Calculated properties

Within DFT (r2SCAN), an O atom (bonded to 3 Ga; 2.84 Å from the defect) at an O vacancy (charge +2; the missing O was bonded to 3 Ga; nearest metals Ga at 2.0 Å, Ga at 2.0 Å, Ga at 2.3 Å, Ga at 2.8 Å and Ga at 3.0 Å) in amorphous In-Ga-O with In:Ga = 1:5 (remark: not checked against measurements; a learned potential made the glass; without the cell's charged background, about 0.2 eV higher per unit of positive charge; with the core hole its sign may differ) is found to have a ΔE_B(O 1s, initial state) with respect to the pristine-film O average of 0.69 eV and a defect-induced initial-state shift in the O 1s binding energy of the same atom of 0.73 eV.